formula & case & functional & remark & transition-state destabilisation relative to the clean surface, both energies referenced to the gas (positive = less stable) [eV] \\
\hline
the reaction Mo((CH3)3CN)2(N(CH3)2)2* → Mo((CH3)3CN)(N(CH3)2)2* + (CH3)3CN* on Mo(110) precovered with 9.1 O per nm² & 1.75 nm² cell & rev-vdW-DF2 & this method missed its lab check on clean surfaces' barriers; the clean surface's cell may differ in width & 1.64 \\
decomposition of surface-bound CO2 to surface-bound CO and O on Ru(0001) already carrying 11.8 O adatoms per nm² & A = 1.02 nm² & RPBE//rev-vdW-DF2 & it binds differently on the clean surface & 1.51 \\
reaction Cu(acac)2* → Cu(acac)* + acac* on Al-terminated θ-CuAl2(001) precovered with 21.9 Cu per nm² & 1.83 nm² cell, acac: acetylacetonate & RPBE//rev-vdW-DF2 & the barrier may be far too high, as the path may not begin at the reactant's lowest pose; the surface itself rearranges; counts from the reactant's rearranged layer; the layer is metastable; the clean surface's value is doubtful; it binds differently on the clean surface; the top lies below the separated reactants or products & 1.03 \\
CH3OH* → CH3O* + H* on Rh(111) precovered with 3.0 CH2CHCH2/nm² & A = 1.01 nm² & rev-vdW-DF2 & this method missed its lab check on clean surfaces' barriers; it binds differently on the clean surface & 0.01 \\